First-principles data

Q: What does HSE give for the Zr$_{Hf}$–Vac$_{O}$ center in polar orthorhombic hafnium oxide in Pca2$_1$ (charge -1, spin 1/2, on the O site with 4 Hf at a mean 2.18 Å, about C1 symmetry, nucleus: O with 3 Hf at 2.11 to 2.22 Å and 1 Zr at 2.16 Å, 2.16 Å from the atom with the most spin) (remark: the electron may be partly the host's own)?
A: The principal component of A(¹⁷O) with the smallest absolute value is -0.60 MHz, the oxygen-17 hyperfine interaction tensor eigenvalue with the middle absolute value is -0.73 MHz, the oxygen-17 hyperfine interaction tensor eigenvalue farthest from zero is -8.57 MHz and the core spin-polarisation contribution to A$_{iso}$(¹⁷O) is 0.83 MHz.

Task: estimate the HSE result for the point defect Os$_{Zr}$ in m-zirconia (charge -1, spin 1/2, about C1 symmetry, nucleus: O with 1 Os at 2.01 Å and 2 Zr at 2.01 to 2.15 Å, 2.01 Å from the atom with the most spin).
Answer: principal component of A(¹⁷O) with the smallest absolute value 2.02 MHz, oxygen-17 hyperfine interaction tensor eigenvalue with the middle absolute value 4.72 MHz, oxygen-17 hyperfine interaction tensor eigenvalue farthest from zero -15.3 MHz and core spin-polarisation contribution to A$_{iso}$(¹⁷O) 3.53 MHz

Task: estimate the HSE result for Zn on Al's site next to Zn on Al's site in alpha-Al2O3 in R-3c (charge 0, spin 1, about Ci symmetry, nucleus: O with 4 Al at 1.87 to 2.01 Å, 2.59 Å from the atom with the most spin, mean of 2 alike) (remark: HSE06, which gave the structure, may spread the hole too far).
Answer: principal component of A(¹⁷O) with the smallest absolute value 1.39 MHz, oxygen-17 hyperfine interaction tensor eigenvalue with the middle absolute value 1.43 MHz, oxygen-17 hyperfine interaction tensor eigenvalue farthest from zero -17.6 MHz and core spin-polarisation contribution to A$_{iso}$(¹⁷O) 5.20 MHz